Computed values

## MoAg in R-3m, rhombohedral
MACE-MPA-0 (machine-learned potential) results
G_VRH: 25.14 GPa
Young's modulus E in the Hill approximation: 71.42 GPa
energy relative to the Pmma phase: 71.06 meV per atom
ν (Hill average): 0.420
isotropic aggregate VP: 4.218 km s⁻¹
vt (polycrystal): 1.564 km s⁻¹

## gallium monoxide in P41212, tetragonal
DFT-r2SCAN results
G_VRH: 37.60 GPa
Young's modulus E in the Hill approximation: 100.6 GPa
elastic tensor component C11: 117.0 GPa
elastic tensor component C12: 90.91 GPa
elastic tensor component C13: 81.83 GPa

## YZrFe2CGe2 in Cm, monoclinic
PET-OMat-S (machine-learned potential) results
G_VRH: 72.74 GPa
Young's modulus E in the Hill approximation: 185.0 GPa
ν (Hill average): 0.272
isotropic aggregate VP: 5.760 km s⁻¹
vt (polycrystal): 3.225 km s⁻¹
θD from elastic constants: 431.1 K

## CaYAu2Ga4 in Amm2
PET-MAD-S 1.6 (machine-learned potential) results
G_VRH: 45.88 GPa
Young's modulus E in the Hill approximation: 116.3 GPa
ν (Hill average): 0.268
isotropic aggregate VP: 4.094 km s⁻¹
vt (polycrystal): 2.305 km s⁻¹
θD from elastic constants: 284.8 K